LaPdGa3 (space group Cmcm) was studied in r2SCAN, where its absorption cross section per unit volume of a small sphere in water from 400 to 700 nm equals 15 μm²/μm³ and its absorption cross section per unit volume of a small sphere in water from 700 to 1350 nm equals 5.7 μm²/μm³.

orthorhombic intermetallic Mg2Ag5In (space group #55) was studied in r2SCAN, where its absorption cross section per unit volume of a small sphere in water from 400 to 700 nm equals 15 μm²/μm³ and its absorption cross section per unit volume of a small sphere in water from 700 to 1350 nm equals 2.6 μm²/μm³.

Within r2SCAN, monoclinic scandium niobium carbide Sc2Nb2C3 (space group #12) is found to have an absorption cross section per unit volume of a small sphere in water from 400 to 700 nm of 15 μm²/μm³ and an absorption cross section per unit volume of a small sphere in water from 700 to 1350 nm of 7.1 μm²/μm³.

Within r2SCAN, cubic intermetallic HfTaCo4 (space group #216) is found to have an absorption cross section per unit volume of a small sphere in water from 400 to 700 nm of 11 μm²/μm³ and an absorption cross section per unit volume of a small sphere in water from 700 to 1350 nm of 3.4 μm²/μm³.

Within r2SCAN, rhombohedral scandium hafnium niobium carbide ScHfNb2C4 (space group #160) is found to have an absorption cross section per unit volume of a small sphere in water from 400 to 700 nm of 13 μm²/μm³ and an absorption cross section per unit volume of a small sphere in water from 700 to 1350 nm of 7.2 μm²/μm³.

tetragonal intermetallic Ti2WRu (space group #123) was studied in r2SCAN, where its absorption cross section per unit volume of a small sphere in water from 400 to 700 nm equals 11 μm²/μm³ and its absorption cross section per unit volume of a small sphere in water from 700 to 1350 nm equals 5.2 μm²/μm³.

Within r2SCAN, orthorhombic intermetallic CaMgPtSn (space group #38) is found to have an absorption cross section per unit volume of a small sphere in water from 400 to 700 nm of 17 μm²/μm³ and an absorption cross section per unit volume of a small sphere in water from 700 to 1350 nm of 7.2 μm²/μm³.

Within r2SCAN, tetragonal intermetallic La2ScPt3Al4 (space group #115) is found to have an absorption cross section per unit volume of a small sphere in water from 400 to 700 nm of 22 μm²/μm³ and an absorption cross section per unit volume of a small sphere in water from 700 to 1350 nm of 6.0 μm²/μm³.

Within r2SCAN, rhombohedral intermetallic Mg2Nb2Ir3 (space group #166) is found to have an absorption cross section per unit volume of a small sphere in water from 400 to 700 nm of 9.4 μm²/μm³ and an absorption cross section per unit volume of a small sphere in water from 700 to 1350 nm of 4.4 μm²/μm³.

tetragonal zirconium iridium antimonide Zr10IrSb5 (space group #97) was studied in r2SCAN, where its absorption cross section per unit volume of a small sphere in water from 400 to 700 nm equals 17 μm²/μm³ and its absorption cross section per unit volume of a small sphere in water from 700 to 1350 nm equals 5.3 μm²/μm³.

Within r2SCAN, tetragonal intermetallic Hf2TaIr (space group #123) is found to have an absorption cross section per unit volume of a small sphere in water from 400 to 700 nm of 17 μm²/μm³ and an absorption cross section per unit volume of a small sphere in water from 700 to 1350 nm of 4.2 μm²/μm³.

La2Pd3Zn (space group Fmmm) was studied in r2SCAN, where its absorption cross section per unit volume of a small sphere in water from 400 to 700 nm equals 17 μm²/μm³ and its absorption cross section per unit volume of a small sphere in water from 700 to 1350 nm equals 7.0 μm²/μm³.

cubic intermetallic Ca2Rh (space group #225) was studied in r2SCAN, where its absorption cross section per unit volume of a small sphere in water from 400 to 700 nm equals 25 μm²/μm³ and its absorption cross section per unit volume of a small sphere in water from 700 to 1350 nm equals 4.4 μm²/μm³.

Within r2SCAN, orthorhombic intermetallic TaPd2Au (space group #47) is found to have an absorption cross section per unit volume of a small sphere in water from 400 to 700 nm of 13 μm²/μm³ and an absorption cross section per unit volume of a small sphere in water from 700 to 1350 nm of 6.2 μm²/μm³.

Ca3Al4Si6 (space group P-3m1) was studied in r2SCAN, where its absorption cross section per unit volume of a small sphere in water from 400 to 700 nm equals 6.1 μm²/μm³ and its absorption cross section per unit volume of a small sphere in water from 700 to 1350 nm equals 2.9 μm²/μm³.

Within r2SCAN, tetragonal intermetallic NiZnGa4 (space group #140) is found to have an absorption cross section per unit volume of a small sphere in water from 400 to 700 nm of 8.3 μm²/μm³ and an absorption cross section per unit volume of a small sphere in water from 700 to 1350 nm of 3.5 μm²/μm³.

Zn2Ga4Sn (space group C2/m) was studied in r2SCAN, where its absorption cross section per unit volume of a small sphere in water from 400 to 700 nm equals 3.4 μm²/μm³ and its absorption cross section per unit volume of a small sphere in water from 700 to 1350 nm equals 1.2 μm²/μm³.

monoclinic yttrium gold silicide YAuSi3 (space group #10) was studied in r2SCAN, where its absorption cross section per unit volume of a small sphere in water from 400 to 700 nm equals 11 μm²/μm³ and its absorption cross section per unit volume of a small sphere in water from 700 to 1350 nm equals 4.8 μm²/μm³.

Zn3Sb2 (space group P-421m) was studied in r2SCAN, where its absorption cross section per unit volume of a small sphere in water from 400 to 700 nm equals 6.8 μm²/μm³ and its absorption cross section per unit volume of a small sphere in water from 700 to 1350 nm equals 1.7 μm²/μm³.

tetragonal lutetium copper arsenide LuCuAs2 (space group #129) was studied in r2SCAN, where its absorption cross section per unit volume of a small sphere in water from 400 to 700 nm equals 16 μm²/μm³ and its absorption cross section per unit volume of a small sphere in water from 700 to 1350 nm equals 5.8 μm²/μm³.

Within r2SCAN, La2Ga6Al (space group P-3m1) is found to have an absorption cross section per unit volume of a small sphere in water from 400 to 700 nm of 10 μm²/μm³ and an absorption cross section per unit volume of a small sphere in water from 700 to 1350 nm of 3.3 μm²/μm³.

Within r2SCAN, La2Rh4Sn3As (space group P-4m2) is found to have an absorption cross section per unit volume of a small sphere in water from 400 to 700 nm of 20 μm²/μm³ and an absorption cross section per unit volume of a small sphere in water from 700 to 1350 nm of 7.1 μm²/μm³.

Within r2SCAN, cubic intermetallic Li2AgAl (space group #216) is found to have an absorption cross section per unit volume of a small sphere in water from 400 to 700 nm of 55 μm²/μm³ and an absorption cross section per unit volume of a small sphere in water from 700 to 1350 nm of 1.0 μm²/μm³.

LaCu5 (space group F-43m) was studied in r2SCAN, where its absorption cross section per unit volume of a small sphere in water from 400 to 700 nm equals 17 μm²/μm³ and its absorption cross section per unit volume of a small sphere in water from 700 to 1350 nm equals 7.3 μm²/μm³.

Within r2SCAN, PrAgAs2 (space group Pnma) is found to have an absorption cross section per unit volume of a small sphere in water from 400 to 700 nm of 11 μm²/μm³ and an absorption cross section per unit volume of a small sphere in water from 700 to 1350 nm of 3.5 μm²/μm³.

Within r2SCAN, monoclinic intermetallic Au8InGa2 (space group #12) is found to have an absorption cross section per unit volume of a small sphere in water from 400 to 700 nm of 15 μm²/μm³ and an absorption cross section per unit volume of a small sphere in water from 700 to 1350 nm of 3.0 μm²/μm³.

monoclinic zirconium copper arsenide Zr2CuAs (space group #11) was studied in r2SCAN, where its absorption cross section per unit volume of a small sphere in water from 400 to 700 nm equals 13 μm²/μm³ and its absorption cross section per unit volume of a small sphere in water from 700 to 1350 nm equals 7.4 μm²/μm³.

orthorhombic strontium nickel phosphide Sr3Ni2P3 (space group #63) was studied in r2SCAN, where its absorption cross section per unit volume of a small sphere in water from 400 to 700 nm equals 18 μm²/μm³ and its absorption cross section per unit volume of a small sphere in water from 700 to 1350 nm equals 5.9 μm²/μm³.

Within r2SCAN, monoclinic intermetallic Ba2RhSn2 (space group #12) is found to have an absorption cross section per unit volume of a small sphere in water from 400 to 700 nm of 22 μm²/μm³ and an absorption cross section per unit volume of a small sphere in water from 700 to 1350 nm of 7.7 μm²/μm³.

Within r2SCAN, Y2Pt4Ga5 (space group Fmmm) is found to have an absorption cross section per unit volume of a small sphere in water from 400 to 700 nm of 17 μm²/μm³ and an absorption cross section per unit volume of a small sphere in water from 700 to 1350 nm of 5.7 μm²/μm³.

Fe2NiPt (space group Pmmm) was studied in r2SCAN, where its absorption cross section per unit volume of a small sphere in water from 400 to 700 nm equals 12 μm²/μm³ and its absorption cross section per unit volume of a small sphere in water from 700 to 1350 nm equals 5.4 μm²/μm³.

Within r2SCAN, Nb2FeSi2 (space group Immm) is found to have an absorption cross section per unit volume of a small sphere in water from 400 to 700 nm of 12 μm²/μm³ and an absorption cross section per unit volume of a small sphere in water from 700 to 1350 nm of 5.0 μm²/μm³.